Crystal & Space group & System & Method & Remark & Isotropic hyperfine interaction with the oxygen-17 nucleus [MHz] & Anisotropic ¹⁷O hyperfine coupling constant b (A∥ = a + 2b) [MHz] \\
\hline
α-quartz SiO2 & P3221 & F on O's site next to F on O's site, charge +1, spin 1/2, about C1 symmetry, nucleus: O with 2 Si at 1.59 to 1.63 Å, 1.59 Å from the atom with the most spin, the higher in isotropic coupling's size of 2 such & r2SCAN on HSE06 geometries & this charge is never the stable one; in a test radical the isotropic part was over 25% off the all-electron value & -52.6 & -14.4 \\